{"compound": "the reaction ZrF* + H* → Zr* + HF* on Si-terminated ZrSi2(021) (axes c < a < b)", "method": "harmonic transition-state theory on RPBE//rev-vdW-DF2", "remark": "the saddle is only one stage's, and another may be higher; DFT didn't follow the whole path", "log10 of the forward reaction rate per site in s⁻¹ at unit coverages and 200 °C": -14.5, "log10 of the forward reaction rate per site in s⁻¹ at unit coverages and 300 °C": -9.6, "log10 of the forward reaction rate per site in s⁻¹ at unit coverages and 400 °C": -6.2, "base-10 logarithm of the per-site reverse rate constant in s⁻¹ at 300 °C and unit coverages": 13.1}
{"compound": "dissociation of adsorbed Si2H6 into adsorbed SiH3SiH2 and H on PF3-precovered Co/Si-terminated CoSi(100) (4.3 PF3/nm²)", "system": "A = 1.17 nm²", "method": "harmonic transition-state theory on optB88-vdW//rev-vdW-DF2", "remark": "the same calculation in rev-vdW-DF2 missed its lab check on clean surfaces' barriers", "200 °C forward rate constant, log10(k/s⁻¹)": 10.6, "300 °C forward rate constant, log10(k/s⁻¹)": 10.9, "400 °C forward rate constant, log10(k/s⁻¹)": 11.2, "base-10 logarithm of the per-site reverse rate constant in s⁻¹ at 300 °C and unit coverages": 13.1, "base-10 logarithm of the reaction probability per incident gas molecule at 300 °C, if not blocked by the layer": 0.0}
{"compound": "reaction Al(C2H5)2(Cp)* → Al(C2H5)2* + (Cp)* on Al-terminated NiAl(100)", "method": "harmonic transition-state theory on rev-vdW-DF2", "remark": "this method missed its lab check on barriers; an adsorbate's ring lies on the surface, and has nearly left its metal; no saddle was found on the path", "200 °C forward rate constant, log10(k/s⁻¹)": 11.3, "300 °C forward rate constant, log10(k/s⁻¹)": 12.0, "400 °C forward rate constant, log10(k/s⁻¹)": 12.4}
{"compound": "the reaction Hf(NH2)I* → HfI* + NH2* on Hf/N-terminated HfN(100)", "method": "harmonic transition-state theory on rev-vdW-DF2", "remark": "this method missed its lab check on barriers", "200 °C forward rate constant, log10(k/s⁻¹)": -3.8, "300 °C forward rate constant, log10(k/s⁻¹)": -0.9, "400 °C forward rate constant, log10(k/s⁻¹)": 1.1, "base-10 logarithm of the per-site reverse rate constant in s⁻¹ at 300 °C and unit coverages": 11.8}
{"compound": "reaction Al(C2H5)(Cp)* → Al(Cp)* + C2H5* on Al-terminated Ni2Al3(10-11)", "method": "harmonic transition-state theory on optB88-vdW//rev-vdW-DF2", "remark": "the same calculation in rev-vdW-DF2 missed its lab check on barriers; an adsorbate's ring lies on the surface, and has nearly left its metal; the barrier may be far too high, as the path may not begin at the reactant's lowest pose", "200 °C forward rate constant, log10(k/s⁻¹)": 5.5, "300 °C forward rate constant, log10(k/s⁻¹)": 6.7, "400 °C forward rate constant, log10(k/s⁻¹)": 7.6}
{"compound": "step HCOOH* → HCOO* + H* on DMPD-precovered Ru(0001) (1.3 DMPD/nm²)", "system": "1.59 nm² cell, dmpd: 2,4-dimethylpentadienyl", "method": "harmonic transition-state theory on r2SCAN+rVV10//rev-vdW-DF2", "remark": "the same calculation in rev-vdW-DF2 missed its lab check on clean surfaces' barriers", "200 °C forward rate constant, log10(k/s⁻¹)": 13.0, "300 °C forward rate constant, log10(k/s⁻¹)": 13.1, "400 °C forward rate constant, log10(k/s⁻¹)": 13.1, "base-10 logarithm of the per-site reverse rate constant in s⁻¹ at 300 °C and unit coverages": 0.7}
{"compound": "the reaction Ir(hfac)(CO)2* → Ir(CF3C(O)CC(CF3)O)(CO)2* + H* on Ir(211) precovered with 2.2 Si per nm²", "system": "1.82 nm² cell, hfac: hexafluoroacetylacetonate", "method": "harmonic transition-state theory on optB88-vdW//rev-vdW-DF2", "remark": "the same calculation in rev-vdW-DF2 missed its lab check on clean surfaces' barriers; may be too fast, as any rise to the separated fragments isn't counted", "200 °C forward rate constant, log10(k/s⁻¹)": 5.6, "300 °C forward rate constant, log10(k/s⁻¹)": 7.0, "400 °C forward rate constant, log10(k/s⁻¹)": 8.0, "reactive sticking coefficient at 300 °C (log10)": 0.0}
{"compound": "reaction MoO2(acac)2* → MoO2(CH3C(O)CHC(CH2)O)(acac)* + H* on Mo(321) precovered with 5.4 Al per nm²", "system": "1.67 nm² cell, acac: acetylacetonate", "method": "harmonic transition-state theory on RPBE//rev-vdW-DF2", "remark": "may be too fast, as any rise to the separated fragments isn't counted", "200 °C forward rate constant, log10(k/s⁻¹)": 11.8, "300 °C forward rate constant, log10(k/s⁻¹)": 12.1, "400 °C forward rate constant, log10(k/s⁻¹)": 12.2, "reactive sticking coefficient at 300 °C (log10)": 0.0}
{"compound": "reaction TaH2(NH3)Cp2* → TaH2Cp2* + NH3* on N-terminated ε-TaN(10-11)", "method": "harmonic transition-state theory on r2SCAN+rVV10//rev-vdW-DF2", "remark": "the same calculation in rev-vdW-DF2 missed its lab check on barriers; an adsorbate's ring lies on the surface, and has nearly left its metal", "200 °C forward rate constant, log10(k/s⁻¹)": 7.6, "300 °C forward rate constant, log10(k/s⁻¹)": 8.9, "400 °C forward rate constant, log10(k/s⁻¹)": 9.9, "base-10 logarithm of the per-site reverse rate constant in s⁻¹ at 300 °C and unit coverages": -5.5}
{"compound": "the reaction Mo(NH3)I2* → MoI2* + NH3* on Mo/N-terminated β-Mo2N(001)", "method": "harmonic transition-state theory on r2SCAN+rVV10//rev-vdW-DF2", "remark": "the same calculation in rev-vdW-DF2 missed its lab check on barriers; the barrier may be far too high, as the path may not begin at the reactant's lowest pose", "200 °C forward rate constant, log10(k/s⁻¹)": 6.3, "300 °C forward rate constant, log10(k/s⁻¹)": 7.6, "400 °C forward rate constant, log10(k/s⁻¹)": 8.5}
{"compound": "Si2Cl6* → 2 SiCl3* on Si-terminated TaSi2(10-12) with 6.5 CH3/nm² preadsorbed", "system": "A = 1.53 nm²", "method": "harmonic transition-state theory on rev-vdW-DF2", "remark": "this method missed its lab check on clean surfaces' barriers; the surface itself rearranges; the barrier may be too low, as DFT didn't follow the whole path; may be too fast, as any rise to the separated fragments isn't counted", "200 °C forward rate constant, log10(k/s⁻¹)": -6.4, "300 °C forward rate constant, log10(k/s⁻¹)": -2.7, "400 °C forward rate constant, log10(k/s⁻¹)": -0.2, "base-10 logarithm of the reaction probability per incident gas molecule at 300 °C, if not blocked by the layer": -16.0}
{"compound": "the reaction SiH3N(CH3)2* → SiH2N(CH3)2* + H* on Ni/Si-terminated NiSi(111) precovered with 2.6 PF3 per nm²", "system": "1.16 nm² cell", "method": "harmonic transition-state theory on optB88-vdW//rev-vdW-DF2", "remark": "the same calculation in rev-vdW-DF2 missed its lab check on clean surfaces' barriers; the layer rearranges into a higher form than its reference, and a lower one may exist; an adsorbed state may be short-lived; the saddle has no imaginary mode on a rigid slab; may be too fast, as any rise to the separated fragments isn't counted", "200 °C forward rate constant, log10(k/s⁻¹)": 7.7, "300 °C forward rate constant, log10(k/s⁻¹)": 8.6, "400 °C forward rate constant, log10(k/s⁻¹)": 9.2}